* gas-phase dissociative ionization e⁻ + HfCl3(StBu) → HfCl2(StBu) + Cl⁺ + 2 e⁻: r2SCAN-D4//ωB97X-D3(BJ) (remark: not checked against measurements) thermodynamic threshold energy at 0 K 18.33 eV
* CH$_2$I⁺ formation from gas-phase CH$_3$I (e⁻ + CH$_3$I → CH$_2$I⁺ + H + 2e⁻): PBE0-D3(BJ)//ωB97X-D3(BJ) thermodynamic threshold energy at 0 K 12.61 eV
* gas-phase dissociative ionization e⁻ + InH3(NCMe) → InH3⁺ (as loosely held pieces) + MeCN + 2 e⁻, NCMe: acetonitrile: CCSD(T)//ωB97X-D3(BJ) (remark: not checked against measurements) thermodynamic threshold energy at 0 K 10.16 eV
* gas-phase ion-pair formation e⁻ + AlMe(nBu) → Al(nBu)⁺ + CH3⁻ + e⁻: PBE0-D3(BJ)//ωB97X-D3(BJ) (remark: not checked against measurements) thermodynamic threshold energy at 0 K 9.10 eV
* the gas-phase dissociative ionization e⁻ + IrCl → Ir⁺ + Cl + 2 e⁻: CCSD(T)//ωB97X-D3(BJ) (remark: not checked against measurements; a ground state's spin is unsure) thermodynamic threshold energy at 0 K 12.12 eV
* gas-phase dissociative electron attachment e⁻ + InMe(OtBu) → In(OtBu) + CH3⁻: B2GP-PLYP-D3(BJ)//ωB97X-D3(BJ) (remark: not checked against measurements) thermodynamic threshold energy at 0 K 0.60 eV
* gas-phase ion-pair dissociation e⁻ + C$_2$F$_3$Cl → CF$_2$CCl⁺ + F⁻ + e⁻, parent molecule: chlorotrifluoroethylene: PBE0-D3(BJ)//ωB97X-D3(BJ) (remark: not checked against measurements; a ground state's spin is unsure) thermodynamic threshold energy at 0 K 11.19 eV
* the gas-phase ion-pair formation e⁻ + B(CH2tBu)Cl2 → BCl2⁻ + CH2tBu⁺ (rearranged) + e⁻: B2GP-PLYP-D3(BJ)//ωB97X-D3(BJ) (remark: not checked against measurements) thermodynamic threshold energy at 0 K 9.56 eV
* process RhCl3(g) + e⁻ → RhCl2(g) + Cl⁺(g) + 2e⁻: CCSD(T)//ωB97X-D3(BJ) (remark: not checked against measurements; a ground state's spin is unsure) thermodynamic threshold energy at 0 K 14.97 eV
* gas-phase dissociative ionization e⁻ + Nb(OMe) → Nb⁺ + OCH3 + 2 e⁻: B2GP-PLYP-D3(BJ)//ωB97X-D3(BJ) (remark: not checked against measurements; an atom's spin-orbit lowering may be too small) thermodynamic threshold energy at 0 K 10.98 eV
* dissociative (e,2e) reaction of gas-phase CrO$_2$H$_2$ leading to atomic H and rearranged CrO$_2$H⁺: r2SCAN-D4//ωB97X-D3(BJ) (remark: not checked against measurements; the double hybrid and the other functionals disagree) thermodynamic threshold energy at 0 K 10.07 eV
* gas-phase dissociative ionization e⁻ + SiBr(OMe) → Si(OMe) + Br⁺ + 2 e⁻: B2GP-PLYP-D3(BJ)//ωB97X-D3(BJ) (remark: not checked against measurements) thermodynamic threshold energy at 0 K 15.58 eV
* loss of H⁻ from ZrH$_2$F$_2$ on gas-phase electron attachment to leave neutral ZrHF$_2$: PBE0-D3(BJ)//ωB97X-D3(BJ) (remark: not checked against measurements) thermodynamic threshold energy at 0 K 2.43 eV
* the gas-phase dissociative ionization e⁻ + RuBr2(CO)4 → RuBr(CO)4⁺ + Br + 2 e⁻: ωB97M-V//ωB97X-D3(BJ) (remark: not checked against measurements) thermodynamic threshold energy at 0 K 10.16 eV
* the gas-phase dissociative ionization e⁻ + GeOCl → GeCl + O⁺ + 2 e⁻: ωB97M-V//ωB97X-D3(BJ) (remark: not checked against measurements) thermodynamic threshold energy at 0 K 17.72 eV
* the gas-phase dissociative ionization e⁻ + SiEtCl → SiCl + C2H5⁺ + 2 e⁻: r2SCAN-D4//ωB97X-D3(BJ) (remark: not checked against measurements) thermodynamic threshold energy at 0 K 10.97 eV